Calculated properties

Crystal  Case  Method  Remark  Net Ru growth per cycle (300 °C) [atoms/nm²]  Net Si growth per cycle (300 °C) [atoms/nm²]  Net Ru growth per cycle (400 °C) [atoms/nm²]  Net Si growth per cycle (400 °C) [atoms/nm²]
thermal ALD of RuSi on Ru/Si-terminated CsCl-type RuSi(110) from Ru(chd)(CO)3, then SiH3N(CH3)2  doses: 10 Pa for 2 s then 100 Pa for 10 s, with 5 s purges, chd: 1,3-cyclohexadiene  a mean-field microkinetic model on RPBE//rev-vdW-DF2 (worse than guessing on published processes)  this model missed its lab check; growth from the precursor alone may be false; the model has no sink for the precursor's carbon, so any that stays limits growth; no growth of RuSi; that may be false, as this functional puts deposition too far uphill  0.00  0.00  0.00  0.00